Calculated properties

formula & space group & system & method & theoretical smallest valence-to-conduction band gap at the same k-point [eV] \\
\hline
Li$_{2}$GaAlO$_{4}$ & C2/m & - & GGA-PBEsol & 5.011 \\
ScInN2 & R-3m & - & HSE & 2.672 \\
Pb$_{2}$ZrHfO$_{6}$ & Cm & - & GGA-PBEsol & 2.980 \\
CsKHCl & P4mm & +1.2% uniaxial strain along [001] & GW (G0W0@PBE) & 5.595 \\
Zr$_{3}$GeO$_{8}$ & I$\bar{4}$2m & +1.6% biaxial strain in the (001) plane & DFT-LDA & 4.032 \\
La3YAl4O12 & Im-3m & at 6 GPa & HSE06@PBE & 5.219 \\
LiBiHf$_{2}$O$_{6}$ & Fm$\bar{3}$m & - & DFT-LDA & 1.032 \\
Ti$_{2}$Sn$_{3}$O$_{10}$ & Cmmm & - & GGA-PBE & 1.651 \\
cesium tribromogermanate & Pm$\bar{3}$m & on the lattice of CsSnBr3 & PBEsol0 & 2.628 \\
Rb2SrGeI6 & P4/mmm & at 1.5 GPa & HSEsol & 1.762 \\
ordered Sn$_{1.5}$Ge$_{1.5}$N$_{4}$ & R3 & -2.4% biaxial strain in the (0001) plane, other dimensions held & HSE06@PBE & 2.234 \\
SrAl$_{2}$SnO$_{6}$ & R32 & - & GGA-PBEsol & 0.661 \\